Calculated properties

compound & space group & method & computed band gap [eV] \\
\hline
Hg2GeSiAs4 & I-4 & r2SCAN+rVV10 & 0.00 \\